Crystal; Method; Remark; ΔE_elec of reaction [eV]; ΔG_rxn (200 °C, each gas at 1 bar) [eV]; ΔG_rxn (300 °C, each gas at 1 bar) [eV]; ΔG_rxn (400 °C, each gas at 1 bar) [eV]
reaction 1/2 [Al(N(CH3)2)3]2(g) + NiCp(NO)(g) → NiAl(s) + CpH(g) + 3 CH3NCH2(g) + 1/2 N2(g) + H2O(g); optB88-vdW//rev-vdW-DF2; this method missed its lab check, putting depositions too far uphill; 1.84; -1.69; -2.35; -3.00
reaction Cu(P(CH3)3)Cp(g) + 17/2 H2O2(g) → Cu(s) + P(CH3)3(g) + CO2(g) + 4 CO(g) + 11 H2O(g); RPBE//rev-vdW-DF2; this method missed its lab check, putting depositions too far uphill; -23.66; -29.22; -30.30; -31.34
reaction NiCp(NO)(g) + SiCl4(g) + 5 H2(g) → NiSi(s) + CpH(g) + 4 HCl(g) + NH3(g) + H2O(g); optB88-vdW//rev-vdW-DF2; this method missed its lab check, putting depositions too far uphill; -0.93; -0.84; -0.93; -1.00
reaction Rh(CH2CHCHCH2)Cp(g) + 9 HCOOH(g) → Rh(s) + 18 CO(g) + 29/2 H2(g); RPBE//rev-vdW-DF2; this method missed its lab check, putting depositions too far uphill; 17.93; -0.69; -3.79; -6.92
the reaction Al(CH3CH(CH2)CH3)3(g) + Ru(CO)5(g) → RuAl(s) + 3 CH3C(CH2)CH3(g) + 5 CO(g) + 3/2 H2(g); rev-vdW-DF2; this method missed its lab check, putting depositions too far uphill; 4.24; -1.55; -2.61; -3.66
reaction ZrCl4(g) + 13/6 [AlI3]2(g) + 13/2 H2(g) → ZrAl3(s) + 4/3 AlCl3(g) + 13 HI(g); optB88-vdW//rev-vdW-DF2; this method missed its lab check, putting depositions too far uphill; 14.47; 10.73; 10.05; 9.38
reaction 4 Co(s) + Si2H6(g) → 2 Co2Si(s) + 3 H2(g); RPBE//rev-vdW-DF2; not checked against measurements; -2.51; -3.45; -3.62; -3.80
the reaction 8 HfN(s) + Hf(N(CH3)2)4(g) → 3 Hf3N4(s) + 2 C(s) + 6 CH4(g); r²SCAN+rVV10//rev-vdW-DF2; this method missed its lab check, putting depositions too far uphill; -8.28; -11.33; -11.86; -12.38
reaction ScCp3(g) + 1/2 Si3H8(g) → ScSi(s) + 1/2 cyclo[CH(SiH3)CHCHCHCH](g) + 5/2 CpH(g); RPBE//rev-vdW-DF2; this method missed its lab check, putting depositions too far uphill; 0.79; -0.24; -0.47; -0.68
reaction RuCp2(g) + 45/4 O2(g) → Ru(s) + 10 CO2(g) + 5/2 H2(g) + 5/2 H2O(g); rev-vdW-DF2; this method missed its lab check, putting depositions too far uphill; -46.68; -48.23; -48.53; -48.85
reaction Ni(CH2CHCH2)2(g) + 3 SiH3Cl(g) → NiSi2(s) + SiCl3CH2CHCH2(g) + CH3CHCH2(g) + 4 H2(g); optB88-vdW//rev-vdW-DF2; this method missed its lab check, putting depositions too far uphill; -2.91; -3.87; -4.06; -4.27
the reaction WCl5(g) + 5/4 N2H4(g) → W(s) + 5/4 N2(g) + 5 HCl(g); optB88-vdW//rev-vdW-DF2; this method missed its lab check, putting depositions too far uphill; 0.65; -2.44; -2.95; -3.48